Calculated properties

orthorhombic TiZrLa$_2$SiGe (No. 17), 1 + 1 superlattice; GGA-PBEsol; formation energy: -0.63 eV per atom
monoclinic Ag$_3$Cu$_3$Ba$_4$ (No. 11), 2 + 2 superlattice; r²SCAN; formation energy: -0.08 eV per atom
orthorhombic Ir$_2$YLaAs$_2$ (No. 44), 1 + 1 superlattice; MS0; formation energy: -1.02 eV per atom
monoclinic Al$_2$Rb$_2$AsP (No. 13), 2 + 2 superlattice; GGA-PBEsol; formation energy: -0.44 eV per atom